First-principles data

OFR2 run on PdK2S2 (Pbam) finished: average electron effective mass = 0.82 m₀
r2SCAN run on Zn3P2O8 (P-1), under uniaxial strain of -1.5% in the [010] direction finished: average electron effective mass = 0.43 m₀
HSE06+D3(BJ) run on CBr4N2S3 (Pna2_1) finished: average electron effective mass = 5.11 m₀
PBEsol run on SnAl4GeTe2 (I-4), under uniaxial strain of -2.4% in the [110] direction (remark: doubtful) finished: average electron effective mass = 0.17 m₀
HSE06 run on HfAg3KTe4 (P-43m) finished: average electron effective mass = 0.42 m₀
r2SCAN run on Al2ScLaO6 (P4/mmm), P = 6 GPa finished: average electron effective mass = 0.80 m₀
PBEsol run on Ti2ZrBa3O9 (Amm2), ε_biax = +1% in the (001) plane, all other strains zero finished: average electron effective mass = 0.69 m₀
TASK run on BaPdS2 (Cmcm), -3% biaxial strain in the (001) plane, other dimensions held finished: average electron effective mass = 0.64 m₀
MVS run on CdPb2S3 (I4/mmm) finished: average electron effective mass = 0.24 m₀
HSE12 run on C12H10Cl2HgN2O4 (P-1), P = 2 GPa finished: average electron effective mass = 2.80 m₀
r2SCAN+rVV10 run on C18H16Cl2N4O2Se2 (P-1) finished: average electron effective mass = 2.02 m₀
HSE06 run on AlAu2BSe4 (I-4) finished: average electron effective mass = 0.12 m₀
LDA run on Cd2Pb3S5 (C2/m) finished: average electron effective mass = 0.27 m₀
r2SCAN run on CaB2GeO6 (R-3) finished: average electron effective mass = 1.31 m₀
BLYP+D3 run on InGaAl4Se6 (Cm) finished: average electron effective mass = 0.33 m₀
r2SCAN+D3(BJ) run on carbon disulfide (CS2) (P4_2/mnm), (001)-plane biaxial strain: +2.25% (remark: doubtful) finished: average electron effective mass = 1.45 m₀
BLYP+D3 run on Se2Te (C2) finished: average electron effective mass = 0.11 m₀
rSCAN run on LiRbGeF6 (P312) finished: average electron effective mass = 0.67 m₀
PBEsol run on Lu2YLa3O9 (P3m1) finished: average electron effective mass = 1.95 m₀
r2SCAN+rVV10 run on RuF2I2 (Cmmm) (remark: not the ground state; doubtful: it relaxed to a cell whose proportions differ from the given one's by over 8%) finished: average electron effective mass = 1.16 m₀
HSE06 run on GaAl5N5As (P1), (001)-plane biaxial strain: -1.2% finished: average electron effective mass = 0.27 m₀
HSE06 run on AgBC4P4 (P-43m) finished: average electron effective mass = 1.93 m₀
LDA run on C18Cl12 (C2/c) finished: average electron effective mass = 2.08 m₀
rev-vdW-DF2 run on hydrogen bromide phase III (Cmc2_1), (001)-plane biaxial strain: +2.4% finished: average electron effective mass = 0.38 m₀
HLE16 run on Na4TeO5 (I4) finished: average electron effective mass = 0.97 m₀
TASK run on PtN2 (Pa-3), +1.6% biaxial strain in the (001) plane, other dimensions held finished: average electron effective mass = 0.47 m₀
PBEsol run on CdZn3S3Se (Amm2) finished: average electron effective mass = 0.13 m₀
r2SCAN+D3(BJ) run on Lu2CCl2 (R-3m), -2% uniaxial strain along [1-100] (remark: doubtful) finished: average electron effective mass = 0.47 m₀
MN15-L run on Y2Se3 (P-3m1), +2.25% shear strain between [1-100] and [0001] (remark: doubtful) finished: average electron effective mass = 0.40 m₀
MGGAC run on Al5In2P4As3 (R3m) finished: average electron effective mass = 0.35 m₀
sX-LDA run on C14H12N2O4 (P-1) (remark: doubtful) finished: average electron effective mass = 2.95 m₀
HSE06 run on Ba2Ca2AsBiS (I4mm), fixed Ba2Ca2SbBiS cell finished: average electron effective mass = 0.27 m₀